First-principles data

r2SCAN+rVV10//rev-vdW-DF2 predicts that MoO$_{2}$F on Mo(110) (remark: the same calculation in rev-vdW-DF2 missed its lab check) has an E$_{ads}$ (negative if bound) of -5.70 eV and a formation energy relative to Mo(s), HF(g), H$_{2}$O(g) and H$_{2}$(g) of -3.66 eV.
PBE0-D3(BJ)//ωB97X-D3(BJ) predicts that the appearance of H⁺ from gaseous CHF$_{2}$CN under electron impact (co-products: CF$_{2}$CN + 2 e⁻) (parent molecule: difluoroacetonitrile) has an E$_{th}$ (thermochemical, 0 K) of 17.46 eV.
PBEsol ΔSCF on r2SCAN+rVV10 geometries gives a surface Ta atom (bonded to 5 N, and to F and C of the adsorbate; 0.1 Å below the adsorbate-free surface's top heavy atom) beside reacted hexafluorobutadiene (split into C4F2 (on N and Ta) and 4 × F (on Ta)) on clean, distorted cubic TaN(100) surface (surface coverage 0.65 nm⁻²) (remark: its lab check passed, but had no case like this; the thin slab distorts; the surface is metastable, as it has a lower form; the slab is probably too thin, so it may be 0.4 eV off; other products may be lower) a ΔBE(Ta 4f7/2) vs. the substrate peak of 0.84 eV.
rev-vdW-DF2 with HSE06 band edges predicts that a K interstitial ($\mathrm{K_{i}}$) in B-Ta$_{2}$O$_{5}$ [No. 15] (using elemental reference phases for the atomic chemical potentials) (remark: a lower state may be missing; not checked against measurements) has a defect formation enthalpy with the Fermi energy at midgap of 0.03 eV and a thermodynamically stable charge state at E$_{F}$ = E$_{VBM}$ + E$_{g}$/2 of 1 e.
PBEsol (partly with r2SCAN force constants) + T-matrix and Boltzmann transport gives a Sn-on-Hf substitution (SnHf) in monoclinic HfO$_{2}$ (-2 charge state, 1 × 10²⁰ defects per cm³, excluding phonon scattering by free carriers) (remark: the same calculation in r2SCAN missed its lab check on dopants that give free carriers; the defect's scattering is probably a little low; the host's anharmonic force constants fit less well than usual) an average rate of phonon scattering by defects at 1.5 THz of 5.4 ns⁻¹, an average rate of phonon scattering by defects at 2 THz of 18 ns⁻¹, an average rate of phonon scattering by defects at 3 THz of 46 ns⁻¹, an average rate of phonon scattering by defects at 4 THz of 57 ns⁻¹, an average rate of phonon scattering by defects at 6 THz of 78 ns⁻¹ and an average rate of phonon scattering by defects at 8 THz of 120 ns⁻¹.
ωB97X-D3(BJ) predicts that the gas-phase reaction MoO2Br2 + Si(NH2)4 → MoO2(NHSi(NH2)3)Br + HBr (second reactant: a molecular model of an amino group; surface modeled: silicon nitride) (remark: another of the model's groups binds in the highest saddle, which may lie too low) has a Δ‡S at 298 K and 1 bar (singlet PES, referenced to separated reactants) of -182.6 J/(mol K) and a ΔE$_{ZPE}$ (singlet TS minus separated reactants) of -5.9 kJ/mol.
Experiment gives Ti6O11 (P-1) a formation enthalpy of -5248.1 kJ/mol (298 K). r2SCAN+rVV10//rev-vdW-DF2 predicts that Magnéli phase Ti$_{6}$O$_{11}$ (remark: not checked against measurements; has imaginary modes; open d shells are described poorly without a U; a lower electronic state may exist) has a formation energy from the elements of -3.35 eV per atom.
ωB97M-V//r2SCAN+rVV10 gives the reaction O-H* + VOCl3 → O-VOCl2* + HCl (first ligand exchange) on α-cristobalite SiO2(101) with 4.9 single silanols per nm² (1.63 nm² cell) (remark: r2SCAN+rVV10 missed its lab check on barriers) a ΔE‡ (from the adsorbed state) of 0.62 eV, a ΔE$_{TS}$ with reactants at infinite separation as reference of 0.13 eV, a reverse activation energy from the adsorbed products of 0.65 eV and an overall kinetic barrier for reaction and desorption (largest cumulative climb between any state and a later one) of 0.62 eV.
rev-vdW-DF2 predicts that Ti(N(CH3)2)2(C2H5)Cl adsorbed on Al-terminated Al3Ti(110) (remark: this method missed its lab check) has a formation energy (reference states: Ti(s), CH$_{4}$(g), NH$_{3}$(g), HCl(g), H$_{2}$(g)) of 0.83 eV.
r2SCAN predicts that cobalt at the coincidence-lattice interface of iridium (111) with the nitrogen-terminated (111) face of TiN (solute coverage 1 atom per 1.02 nm², 16:13 coincidence cell, 13.9° rotation, TiN strained 0.8% and 0.8%) (remark: this method missed its lab check; an idealized interface, with no sites tried inside the TiN) has a Rice-Wang change in work of separation per solute atom, solute on the Ir fracture surface (negative if embrittling) of -0.90 eV and a ΔW$_{sep}$ per unit area, solute staying with the Ir slab on separation of -0.14 J/m^2.
ωB97M-V//PBE0-D3(BJ) predicts that gaseous RhCp(C4H6) (C4H6: butadiene) has a ground-state multiplicity of 1.
r2SCAN gives an O atom (bonded to 1 In and 3 Zn; 2.55 Å from the defect) at an O vacancy holding two H (charge +2; as one H on metal and a hydroxyl; the missing O was bonded to 2 In and 2 Zn; nearest metals Zn at 1.9 Å, In at 2.0 Å, In at 2.3 Å, Zn at 3.0 Å and Zn at 3.5 Å) in a-InZnO (In:Zn = 1:2) (remark: such values missed their lab check; a learned potential made the glass; the sign means little, as η is near 1) a C_Q (e²qQ/h) of ¹⁷O of -2.18 MHz and an electric field gradient asymmetry parameter of 0.92.
B2GP-PLYP-D3(BJ)//ωB97X-D3(BJ) predicts that the gas-phase dissociative ionization e⁻ + GeMeBr3 → GeBr3⁺ + CH3 + 2 e⁻ (remark: not checked against measurements) has an E$_{th}$ (thermochemical, 0 K) of 11.21 eV.
optB88-vdW//rev-vdW-DF2 predicts that the elementary step TiF$_{4}$* + AlH$_{3}$* → AlH$_{3}$F* + TiF$_{3}$* on the Al-terminated (110) surface of γ-TiAl (remark: this method puts whole depositions too far uphill; a bond is so stretched that an adsorbate may be little more than its pieces) has an energy of reaction with all species adsorbed separately of 0.11 eV.
transition-state theory on rev-vdW-DF2//r2SCAN+rVV10 gives the reaction PCl3 → PCl2* + Cl* (opening one of the surface's Si-Si bonds) on Si(110), with one H on each top Si atom (1.25 nm² cell, gas at 10 Pa) (remark: this method missed its lab check on sticking probabilities; with estimated vibrations) a decadic logarithm of the rate coefficient in s⁻¹ for reaction out of the adsorbed state at 250 °C of -7.6.
RPBE ΔSCF on r2SCAN+rVV10 geometries predicts that a C atom (bonded to 2 H and 2 C; the higher in binding energy of 2 such) of gaseous butanethiol (BuSH) (isolated molecular species) has a C 1s binding energy (referenced to the vacuum level, calibrated to one measured line) of 290.64 eV and a XPS chemical shift of C 1s vs. C bonded to 4 H in CH$_{4}$(g) of -0.20 eV.